compound	case	functional	remark	BE(Cu 2p3/2) relative to the Fermi edge with single-line experimental calibration [eV]	copper 2p3/2 core-electron binding energy shift (ΔCEBE) from the same level in the substrate [eV]
bare Cu(111)	surface Cu atom (bonded to 9 Cu, and to N of the adsorbate; 0.2 Å above the adsorbate-free surface's top heavy atom; one of 2 alike) beside the adsorbed product of the step SiMe3(NMe2) → SiMe3* + NMe2*, coverage 1.14 per nm²	RPBE ΔSCF on r2SCAN+rVV10 geometries	its lab check passed, but had no case like this; the product may have lower forms	932.48	-0.33